Simulation summary

[HSE06] Mg2Zn3S4Se (space group Cm), (010) surface, 3.9 Å film: theoretical smallest valence-to-conduction band gap at the same k-point = 4.122 eV
[HSE06] tetragonal AlPd₂Nb (space group P4/mmm), neutral Nb_Pd defect, 32-atom simulation cell, with respect to the elemental phases (remark: doubtful: it includes the strain energy of another functional's geometry): ΔEf = 1.71 eV
[r²SCAN] BaPt4In6 (space group I-42m), (001) surface, 10.0 Å film (remark: doubtful): electronic density of states near the Fermi level (within about 0.2 eV) = 0.639 states/eV per atom
[r²SCAN] orthorhombic Pd₃MgO₆ (space group Cmmm), Au_Pd defect (6-fold site), 1 in every 12 substituted: theoretical energy gap between occupied and unoccupied states = 0.164 eV
[vdW-DF2] PdPt3S4 (space group P42/m), I substituting for S, 1 in 16: theoretical energy gap between occupied and unoccupied states = 0.000 eV
[PBEsol] tetragonal Cu₂Ca₆N₄SO (space group I4/mmm): B0 = 85 GPa
[r²SCAN] monoclinic Al₆CuNi₂Rh₃ (space group C2/m), Ag_Rh defect (site 1 of 2), 1 in every 9 substituted: substitution energy E_sub = 2.48 eV
[LDA] trigonal LaGeI (space group P-3m1), sheet, 1 layer thick (remark: doubtful): electronic density of states near the Fermi level (within about 0.2 eV) = 0.298 states/eV per atom
[PET-OMat-S (machine-learned potential)] LaPtSiGe (space group Amm2): G_VRH = 48.88 GPa, E_Hill = 126.7 GPa, max. Γ phonon freq. (computed cell) = 339.1 1/cm, mixing energy relative to LaPtSi₂ and LaPtGe₂ in the Cmcm structure = 10.67 meV atom⁻¹, νH = 0.296, polycrystalline longitudinal sound velocity = 4.389 km s⁻¹
[HSE06] tetragonal Cr₃Mo₄(100) surface (space group I4/mmm), 4.5-Å-thick slab: theoretical electronic band gap = 0.00 eV
[r²SCAN] BaMgZn2Ga2 (space group P-3m1), (11-20) surface, 6.6 Å film: workfunction = 3.38 eV
[r²SCAN] monoclinic Pd₅Nb (space group C2/m), Pt_Pd defect (site 2 of 3), x_Pt = 5%: electronic density of states near the Fermi level (within about 0.4 eV) = 0.739 states/eV per atom
[PBEsol] triclinic Hg₇Se₂Te₅ (space group P1), vanadium replacing Hg (site 5 of 7), 1 in every 14 substituted: substitution energy E_sub = 0.52 eV
[PBEsol+DMFT] Cr2MnZnF8 (space group C2/m), (100) surface, 6.8 Å film (remark: not the ground state): maximum long-time d-shell magnetic moment in the paramagnetic phase = 4.927 μB, largest equal-time local magnetic moment of any d shell = 4.935 μB
[PET-MAD-S 1.6 (machine-learned potential)] cubic Mo₂NbTi (space group Fm-3m), neutral V_Ti defect, 32-atom simulation cell, with respect to the elemental phases: ΔEf = 4.41 eV
[vdW-DF-C09] SrTa4O11 (space group P6322), Pb substituting for Ta (site 2 of 2), 1 in 8 (remark: doubtful: the moment doesn't fit the electron count, so bands are partly filled on this k-mesh): theoretical largest gap near EF = 2.090 eV, theoretical energy gap between occupied and unoccupied states = 0.000 eV